DFT results

Within r²SCAN, with independent particles, W<sub>12</sub>Si<sub>23</sub>Bi<sub>4</sub>As (I4/mmm) is found to have an imaginary refractive index k of the film at 365 nm of 2.31 and a real part of the film's complex refractive index at 365 nm of 3.74.
Within r²SCAN, with independent particles, Os<sub>3</sub>Mn (P6<sub>3</sub>/mmc) is found to have an imaginary refractive index k of the film at 365 nm of 4.63 and a real part of the film's complex refractive index at 365 nm of 3.58.
W<sub>2</sub>VSi<sub>6</sub> (I4/mmm) was studied in r²SCAN, with independent particles, where its imaginary refractive index k of the film at 365 nm equals 2.12 and its real part of the film's complex refractive index at 365 nm equals 4.52.
Within r²SCAN, with independent particles, Ga<sub>4</sub>ZnIr<sub>3</sub> (P-4n2) is found to have an imaginary refractive index k of the film at 365 nm of 2.63 and a real part of the film's complex refractive index at 365 nm of 3.08.
Sr4YRh5Al20Si10 (P4/m) was studied in r²SCAN, with independent particles, where its imaginary refractive index k of the film at 365 nm equals 2.98 and its real part of the film's complex refractive index at 365 nm equals 2.83.
AgMgSb (F-43m) was studied in r²SCAN with the gap of HSE06, with independent particles, where its imaginary refractive index k of the film at 365 nm equals 3.01 and its real part of the film's complex refractive index at 365 nm equals 4.11.
Ru<sub>5</sub>MgSc<sub>4</sub> (P4/mmm) was studied in r²SCAN, with independent particles, where its imaginary refractive index k of the film at 365 nm equals 2.16 and its real part of the film's complex refractive index at 365 nm equals 3.19.
YMgGa (P63/mmc) was studied in r²SCAN, with independent particles, where its imaginary refractive index k of the film at 365 nm equals 2.63 and its real part of the film's complex refractive index at 365 nm equals 2.85.
Within r²SCAN with the gap of HSE06, with independent particles, Zn<sub>3</sub>CdMg<sub>2</sub>Sr<sub>3</sub>Sb<sub>6</sub> (P3m1) is found to have an imaginary refractive index k of the film at 365 nm of 2.43 and a real part of the film's complex refractive index at 365 nm of 4.08.
U<sub>2</sub>PbO<sub>2</sub> (I4/mmm) was studied in r²SCAN, with independent particles, where its imaginary refractive index k of the film at 365 nm equals 1.53 and its real part of the film's complex refractive index at 365 nm equals 2.03.
Within r²SCAN, with independent particles, BiAgLi<sub>2</sub> (F-43m) is found to have an imaginary refractive index k of the film at 365 nm of 3.38 and a real part of the film's complex refractive index at 365 nm of 3.84.
Within r²SCAN, with independent particles, AlWB (Cmcm) is found to have an imaginary refractive index k of the film at 365 nm of 2.42 and a real part of the film's complex refractive index at 365 nm of 4.13.
VNb<sub>2</sub>O<sub>3</sub> (P4/mmm) was studied in r²SCAN+U, with independent particles, where its imaginary refractive index k of the film at 365 nm equals 2.05 and its real part of the film's complex refractive index at 365 nm equals 2.08.
Within r²SCAN+U with the gap of HSE06, with independent particles, MgNiPd2O6 (Cmmm) is found to have an imaginary refractive index k of the film at 365 nm of 1.65 and a real part of the film's complex refractive index at 365 nm of 3.45.
AlZr<sub>2</sub>N MAX phase was studied in r²SCAN, with independent particles, where its imaginary refractive index k of the film at 365 nm equals 2.62 and its real part of the film's complex refractive index at 365 nm equals 1.98.
Bi<sub>2</sub>SeS<sub>2</sub> (Pnma) was studied in r²SCAN with the gap of HSE06, with independent particles, where its imaginary refractive index k of the film at 365 nm equals 2.61 and its real part of the film's complex refractive index at 365 nm equals 4.34.
Within r²SCAN with the gap of HSE06, with independent particles, BiAg<sub>6</sub>Li<sub>11</sub>NaSb<sub>5</sub> (Pmm2) is found to have an imaginary refractive index k of the film at 365 nm of 2.48 and a real part of the film's complex refractive index at 365 nm of 4.09.
Be4SiAs (Cmmm) was studied in r²SCAN, with independent particles, where its imaginary refractive index k of the film at 365 nm equals 2.10 and its real part of the film's complex refractive index at 365 nm equals 4.64.
SnTe3 (P4/mmm) was studied in r²SCAN+rVV10, with independent particles, where its imaginary refractive index k of the film at 365 nm equals 3.24 and its real part of the film's complex refractive index at 365 nm equals 0.69.
Within r²SCAN with the gap of HSE06, with independent particles, Ir<sub>2</sub>TaYSb<sub>2</sub> (I-42d) is found to have an imaginary refractive index k of the film at 365 nm of 2.63 and a real part of the film's complex refractive index at 365 nm of 4.40.
Bi<sub>3</sub>Ca<sub>7</sub>O<sub>2</sub> (Cmmm) was studied in r²SCAN+rVV10, with independent particles, where its imaginary refractive index k of the film at 365 nm equals 1.76 and its real part of the film's complex refractive index at 365 nm equals 3.01.
Cu<sub>2</sub>CaO<sub>4</sub> (I4<sub>1</sub>/a) was studied in r²SCAN with the gap of HSE06, with independent particles, where its imaginary refractive index k of the film at 365 nm equals 1.02 and its real part of the film's complex refractive index at 365 nm equals 3.42.
Within r²SCAN+U, with independent particles, CuPt3O4 (Cmmm) is found to have an imaginary refractive index k of the film at 365 nm of 1.25 and a real part of the film's complex refractive index at 365 nm of 2.80.
delafossite RhCuO<sub>2</sub> was studied in r²SCAN+U with the gap of HSE06, with independent particles, where its imaginary refractive index k of the film at 365 nm equals 0.55 and its real part of the film's complex refractive index at 365 nm equals 3.47.
Within r²SCAN, with independent particles, Fe<sub>2</sub>Ti<sub>2</sub>Ba<sub>2</sub>As<sub>4</sub>O (I4/mmm) is found to have an imaginary refractive index k of the film at 365 nm of 1.81 and a real part of the film's complex refractive index at 365 nm of 2.60.
ordered OsGe<sub>0.75</sub>Si<sub>0.25</sub> (R3) was studied in r²SCAN with the gap of HSE06, with independent particles, where its imaginary refractive index k of the film at 365 nm equals 2.15 and its real part of the film's complex refractive index at 365 nm equals 4.01.
RhAsSe (Pbca) was studied in r²SCAN+rVV10 with the gap of HSE06, with independent particles, where its imaginary refractive index k of the film at 365 nm equals 2.79 and its real part of the film's complex refractive index at 365 nm equals 4.01.
Within r²SCAN, with independent particles, Sc<sub>6</sub>SbS<sub>4</sub> (Cmcm) is found to have an imaginary refractive index k of the film at 365 nm of 1.33 and a real part of the film's complex refractive index at 365 nm of 2.02.
3R-MoSe<sub>2</sub> was studied in r²SCAN+rVV10 with the gap of HSE06, with independent particles, where its imaginary refractive index k of the film at 365 nm equals 2.25 and its real part of the film's complex refractive index at 365 nm equals 3.63.
Within r²SCAN with the gap of HSE06, with independent particles, Sn<sub>3</sub>LaTlSe<sub>5</sub> (R3m) is found to have an imaginary refractive index k of the film at 365 nm of 2.67 and a real part of the film's complex refractive index at 365 nm of 3.49.
NiCoZr<sub>2</sub>GeSb (P2<sub>1</sub>/m) was studied in r²SCAN, with independent particles, where its imaginary refractive index k of the film at 365 nm equals 2.22 and its real part of the film's complex refractive index at 365 nm equals 2.90.
Within r²SCAN, with independent particles, Sn<sub>11</sub>Ti<sub>3</sub>O<sub>7</sub> (C2/m) is found to have an imaginary refractive index k of the film at 365 nm of 3.02 and a real part of the film's complex refractive index at 365 nm of 0.82.